Calculated properties

Calculations on the gas-phase electron–OsBr₃ collision process yielding the OsBr₂⁺ fragment ion, a neutral Br atom and 2 free electrons with ωB97M-V//ωB97X-D3(BJ) (remark: not checked against measurements) yield a thermochemical threshold energy at 0 K of 11.60 eV.
Calculations on the gas-phase dissociative electron attachment e⁻ + InO(OH) → In(OH) + O⁻ with ωB97M-V//ωB97X-D3(BJ) (remark: not checked against measurements) yield a thermochemical threshold energy at 0 K of 0.76 eV.
Calculations on the gas-phase dissociative electron attachment e⁻ + VBr2 → VBr⁻ + Br with B2GP-PLYP-D3(BJ)//ωB97X-D3(BJ) (remark: not checked against measurements; a ground state's spin is unsure) yield a thermochemical threshold energy at 0 K of 2.96 eV.
With ωB97M-V//ωB97X-D3(BJ), we obtain for the gas-phase dissociative electron attachment e⁻ + MeCpH → C6H7 (SMILES [CH2]C1=CC=CC1) + H⁻ (parent molecule: 1-methylcyclopentadiene) (remark: not checked against measurements) a thermochemical threshold energy at 0 K of 2.71 eV.
Calculations on ion-pair production in the gas phase (e + CClBrI₂ → CBrI₂⁺ + Cl⁻ + e) with PBE0-D3(BJ)//ωB97X-D3(BJ) (remark: not checked against measurements) yield a thermochemical threshold energy at 0 K of 6.81 eV.
With PBE0-D3(BJ)//ωB97X-D3(BJ), we obtain for dissociative electron capture by gaseous HNC to give NH⁻ and atomic carbon (parent molecule: hydrogen isocyanide) (remark: not checked against measurements) a thermochemical threshold energy at 0 K of 8.74 eV.
Calculations on the electron-induced dipolar dissociation of gaseous MoH₃ into H⁻ and rearranged MoH₂⁺ with B2GP-PLYP-D3(BJ)//ωB97X-D3(BJ) (remark: not checked against measurements) yield a thermochemical threshold energy at 0 K of 8.82 eV.
With ωB97M-V//ωB97X-D3(BJ), we obtain for dissociative ionization of gaseous ZrF₂Cl₂ into ZrF₂Cl + Cl⁺ + 2 e⁻ by electron impact (remark: not checked against measurements) a thermochemical threshold energy at 0 K of 17.98 eV.